Calculated properties

Compound; Space group; System; Functional; Remark; Result
BiCr2TaO8; Cmmm, No. 65; -; r2SCAN with spin–orbit coupling; -; "m_orb(Cr) for M ∥ b -0.035 Bohr magnetons; Cr orbital magnetic moment (spin quantization axis along c) -0.036 Bohr magnetons"
GdRhPt; Imma, No. 74; -; r²SCAN; -; "real part of the dielectric function at 633 nm -3.8; optical dielectric constant (imaginary part, 633 nm) 29"
Y3PtIn3Sn2; P-62m, No. 189; -; r²SCAN; -; avg. Im ε_inter for λ from 800 to 2500 nm 18
AcFeN3; C2/m, No. 12; -; r²SCAN; -; mean Fe spin magnetic moment including the spin polarization it induces 1.13 Bohr magnetons
Mn2Pd5Al; Pbam; -; r²SCAN; -; heat of formation -0.64 eV/atom
Cs2KScF6; Fm-3m, No. 225; -; r²SCAN; -; effective mass of electrons 12.00 m_e
Sc2RuInC; P4/mmm, No. 123; -; r²SCAN; -; "mean atoms-in-molecules (AIM) basin volume for Sc 10.9 Å3; mean atoms-in-molecules (AIM) basin volume for Ru 21.3 Å3; mean atoms-in-molecules (AIM) basin volume for In 27.6 Å3; mean atoms-in-molecules (AIM) basin volume for C 12.4 Å3"
NaAgPdF6; P-31c; -; r²SCAN; -; "Pd–F nearest-neighbor distance 1.94 Å; Na–F nearest-neighbor distance 2.28 Å; Ag–F nearest-neighbor distance 2.36 Å"
In11Sb3O24; P1, No. 1; 121Sb Mössbauer resonance; r²SCAN; -; ⟨δ⟩ relative to InSb 7.75 mm/s
MgHf4InC2; P-6m2; -; r²SCAN; -; theoretical Eg (with SOC) 0.00 eV
Mn3O4(OH)2; C2/m, No. 12; -; r2SCAN+U; -; "convex hull distance ΔE_hull 10 meV per atom; density 4.43 g/cm³"
Cs2CuBr2Cl2; Cmce, No. 64; -; r2SCAN+rVV10; -; "Cu–Cl nearest-neighbor distance 2.26 Å; Cu–Br nearest-neighbor distance 2.51 Å; Cs–Cl nearest-neighbor distance 3.49 Å"
Hg2SnS2Br2; P21/c; -; r2SCAN+rVV10; -; "convex hull distance ΔE_hull 8 meV per atom; cohesive energy 2.51 eV/atom; density 6.34 g/cm³; formation enthalpy with spin-orbit coupling -0.496 eV/atom"
IrGe2; Cmce; -; r²SCAN; -; "bare conduction-electron plasma energy Ep 4.97 eV; lowest bare plasma energy over all polarisations 3.13 eV; energy of the lowest-lying plasmon 20.35 eV; fraction of incident sunlight absorbed by an opaque specimen 45 %; visible light transmission (VLT) through a 10 nm film 30 %; hyperbolic bandwidth 0.20 eV"
PdPtCl6; C2/m; -; r2SCAN+rVV10; -; "convex hull distance ΔE_hull 30 meV per atom; cohesive energy 2.95 eV/atom; density 4.76 g/cm³; formation enthalpy with spin-orbit coupling -0.656 eV/atom"
Sm5Nb2O12; C2/m, No. 12; -; HSE; 4f levels left out; theoretical energy band gap 1.80 eV
RuCuAl; Cmmm, No. 65; -; r²SCAN; -; "magnitude of e²qQ/h at the Al site 5.00 MHz; frequency of the uppermost Al NQR line 1.33 MHz"
YMg2Au8; C2/m, No. 12; -; r²SCAN; -; B0 113 GPa
In2ThCl6; P2_1/c, No. 14; -; HSE; -; theoretical energy band gap 4.29 eV
MgTiAg2; Fm-3m, No. 225; -; r²SCAN; -; "Ti 3d partial density of states at the Fermi level per eV per Ti atom 1.54; Ag 4d partial density of states at the Fermi level per eV per Ag atom 0.063"
La2Zn4Ga3Al; P-4m2, No. 115; -; r²SCAN; -; DOS at the Fermi level 0.29 per eV per atom
Ta3RuPt2; Pmma, No. 51; -; r²SCAN; -; heat of formation -0.53 eV/atom
Co5Ni; Cm; -; r²SCAN; -; total magnetic moment per atom 1.61 Bohr magnetons per atom
TbCoSi3; I4mm, No. 107; -; r²SCAN; metallic, and in good metals electrons carry most of the heat; "electronic heat conductivity λe at room temperature by the Wiedemann–Franz–Lorenz law 33 W m⁻¹ K⁻¹; ratio of bulk to shear moduli (K/G) 1.69; longitudinal sound velocity 6.05 km s⁻¹; shear-wave speed cs 3.48 km s⁻¹; average elastic wave velocity vm 3.87 km s⁻¹; θ_Debye 462 K; minimum lattice thermal conductivity κ_min 1.2 W m⁻¹ K⁻¹"